{"compound": "SnSc3O", "space_group": "Pm-3m", "system": "neutral vacant Sc site (Vac_Sc), 35-atom cell", "method": "r2SCAN meta-GGA", "near-Fermi-level density of states (DOS, window half-width ≈ 0.4 eV) [states/eV per atom]": 0.886}
{"compound": "Sn4IrRuCa2", "space_group": "Amm2", "method": "r2SCAN+rVV10", "near-Fermi-level density of states (DOS, window half-width ≈ 0.4 eV) [states/eV per atom]": 0.433}
{"compound": "UHfN2", "space_group": "P4/mmm", "method": "PBEsol+SOC", "near-Fermi-level density of states (DOS, window half-width ≈ 0.4 eV) [states/eV per atom]": 0.958, "alloy formation enthalpy from the Fm-3m parent compounds UN and HfN [meV atom⁻¹]": -11.17}
{"compound": "NbRu2Pt", "space_group": "P4/mmm", "system": "Ta substituting for Nb, 1 in 8", "method": "SOGGA", "near-Fermi-level density of states (DOS, window half-width ≈ 0.4 eV) [states/eV per atom]": 0.792}
{"compound": "CuYSi", "space_group": "P-6m2", "method": "BEEF-vdW", "near-Fermi-level density of states (DOS, window half-width ≈ 0.4 eV) [states/eV per atom]": 0.609}
{"compound": "CaPt4Al6", "space_group": "P-6m2", "system": "Hg substituting for Al (5-fold site), 1 in 18", "method": "r2SCAN+SOC", "near-Fermi-level density of states (DOS, window half-width ≈ 0.4 eV) [states/eV per atom]": 0.336}
{"compound": "Fe3ZnAl4", "space_group": "P4/mmm", "system": "neutral C interstitial, 32-atom cell", "method": "DFT (PBEsol)", "near-Fermi-level density of states (DOS, window half-width ≈ 0.4 eV) [states/eV per atom]": 0.542, "total magnetic moment per cell [μB]": 0.000, "largest atomic spin magnetic moment [μB]": 0.000}
{"compound": "AuPd8Ca3", "space_group": "Cm", "system": "neutral vacant Ca site (Vac_Ca) (next to 3 Au, 1 Ca and 12 Pd), 36-atom cell", "method": "DFT (PBEsol)", "near-Fermi-level density of states (DOS, window half-width ≈ 0.4 eV) [states/eV per atom]": 0.577}